Calculated properties

triclinic ordered Sn₀.₅Ge₀.₅S (No. 1) by PET-OMat-S (machine-learned potential) (remark: doubtful: it includes the strain energy of another functional's geometry) => ΔE vs. Pmn21 order -5.379 meV/atom
W2Se3Te (P21/m) by optB88-vdW (remark: doubtful: it includes the strain energy of another functional's geometry) => ΔE vs. Pmn21 order 2.027 meV/atom
YTaO4 (Imm2) by DFT-PBEsol => ΔE vs. Pmn21 order 0.000 meV/atom
orthorhombic ordered WS₁.₅Se₀.₅ (No. 25) by PET-OMAD-S+D3(BJ) (machine-learned potential) => ΔE vs. Pmn21 order 1.050 meV/atom
Cu3PS4 (Pmc21) by DFT-PBE (remark: doubtful: it includes the strain energy of another functional's geometry) => ΔE vs. Pmn21 order 108.9 meV/atom
tetragonal LiGaS₂ (No. 115) by PET-OMat-S+D3(BJ) (machine-learned potential) => ΔE vs. Pmn21 order -77.65 meV/atom
GeSiO4 (P2/m) by DFT-PBEsol => ΔE vs. Pmn21 order -3.124 meV/atom
orthorhombic ordered SnS₀.₅Se₀.₅ (No. 26) by rev-vdW-DF2 => ΔE vs. Pmn21 order 1.516 meV/atom
triclinic ordered Mg₀.₅Zn₀.₅O (No. 1), Cm site ordering, fraction of unlike pairs = 58% by r2SCAN+D4 (remark: doubtful: it includes the strain energy of another functional's geometry) => ΔE vs. Pmn21 order -10.44 meV/atom
orthorhombic ordered In₀.₅Ga₀.₅As (No. 43) by DFT-PBE (remark: doubtful: it includes the strain energy of another functional's geometry) => ΔE vs. Pmn21 order -5.403 meV/atom
FeNiB2 (P21/c) by DFT-r2SCAN (remark: doubtful: it includes the strain energy of another functional's geometry) => ΔE vs. Pmn21 order -26.35 meV/atom
tetragonal TiVO₄ (No. 109) by SevenNet-0 (machine-learned potential) => ΔE vs. Pmn21 order 3.883 meV/atom
monoclinic ordered Mg₀.₂₅Zn₀.₇₅S (No. 6), Pm site ordering, fraction of unlike pairs = 42% by SevenNet-l3i5+D3(BJ) (machine-learned potential) => ΔE vs. Pmn21 order 2.078 meV/atom
MgZn3O4 (Pmc21), Pmc21 order with 33% unlike pairs by DFT-PBE => ΔE vs. Pmn21 order -1.054 meV/atom
GaAlAs2 (Cm), P3m1 order by DFT-PBEsol (remark: doubtful: it includes the strain energy of another functional's geometry) => ΔE vs. Pmn21 order -0.311 meV/atom
InGaP2 (Amm2) by PET-OMAD-S+D3(BJ) (machine-learned potential) => ΔE vs. Pmn21 order 10.13 meV/atom
monoclinic ordered InTe₀.₅S₀.₅ (No. 10) by DFT (LDA) (remark: doubtful: it includes the strain energy of another functional's geometry) => ΔE vs. Pmn21 order -0.272 meV/atom